Computed values

* diffusion of the pair of substitutional Cu and a vacancy on Ti sites along the Σ17 (410)[001] symmetric tilt grain boundary in rock-salt TiN: RPBE (remark: not checked against measurements) segregation energy from the same defect in bulk TiN (negative if bound) -1.53 eV